Computed values

With GFN1-xTB (tight binding), we obtain for B$_4$AsP$_3$ in P-43m a Vickers hardness (empirical estimate) of 20.06 GPa, a longitudinal speed of sound in a polycrystal of 9.696 km/s, a transverse speed of sound in a polycrystal of 6.096 km/s and an elastic Debye temperature of 866.7 K.

With PBEsol, we obtain for Al$_6$As$_5$N in P31m a Vickers hardness (empirical estimate) of 6.503 GPa, a longitudinal speed of sound in a polycrystal of 6.125 km/s, a transverse speed of sound in a polycrystal of 3.374 km/s and an elastic Debye temperature of 411.5 K.